Calculated properties

formula	functional	distance between the newly bonded Ta and I atoms in the first product [Å]	Mayer bond order of the first product's new tantalum–iodine bond	q_Ta (Hirshfeld, product 1) [e]	new H–Cl bond length in the second product [Å]	Mayer bond order of the new H-Cl bond in the second product
gas-phase reaction TaCl3I2 + HI → TaCl2I3 + HCl	ωB97X-D3(BJ)	2.61	1.25	0.42	1.28	0.99